Calculated properties

Task: estimate the r2SCAN result for the (102) surface of HgZnBe2Te4 (I-4).
Answer: surface formation energy 0.30 J/m²

Task: estimate the r2SCAN result for Ni16TlAl10P2 (P4/mmm).
Answer: volume per atom 12.8 Å^3/atom

Task: estimate the r2SCAN result for a rhombohedral Ni<sub>4</sub>Ga<sub>3</sub>Si(2-1-13) slab (R3, rhombohedral) (spin polarisation off).
Answer: surface formation energy 1.61 J/m²

Task: estimate the r2SCAN result for a rhombohedral CoNi<sub>6</sub>N(3-2-12) slab (R-3, rhombohedral).
Answer: WF 4.78 eV

Q: What does r2SCANh give for Cu16Zn8Ge7SiS32 (P1) (no spin)?
A: The formation energy is -0.60 eV per atom.

Task: estimate the r2SCAN result for a rhombohedral KHfTi<sub>2</sub>N<sub>4</sub>(0001) slab (R3m, rhombohedral).
Answer: surface formation energy 0.63 J/m²

Q: What does r2SCAN give for cubic MgSc<sub>2</sub>O<sub>4</sub> (Fd-3m, cubic)?
A: The density ρ is 3.54 g/cm³, the energy above the convex hull of competing phases is 45 meV per atom and the cohesive energy E<sub>c</sub> is 6.58 eV per atom.

Q: What does r2SCAN give for antifluorite K2O (Fm-3m) (element: O)?
A: The energy to create one oxygen vacancy on a crystal facet is 3.59 eV.